Computed values

When a C atom (bonded to 3 H and N; C-N 1.46 Å) of intact adsorbed Zr(NMe2)4 on bare m-HfO₂(1̄11) surface (0.76 nm⁻² coverage) is calculated with r²SCAN on r²SCAN+rVV10 geometries, the Bader charge of C (ground state) is 0.31 e, the Bader charge of C (with the core hole, counting its charge) is -0.79 e and the adsorbate's gain of Bader electrons with the core hole (which overstates the charge transfer) is 0.16.
We ran r²SCAN on r²SCAN+rVV10 geometries on a C atom (bonded to O and Co, and to N of the surface) of intact adsorbed CoCp(CO)2 on bare AlN(10-10) (coverage 1.08 per nm²) (remark: less sure, as electrons probably drifted into a level that the hole pulls down) and found that its Bader charge of C (with the core hole, counting its charge) is 0.14 e and its adsorbate's gain of Bader electrons with the core hole (which overstates the charge transfer) is 0.89.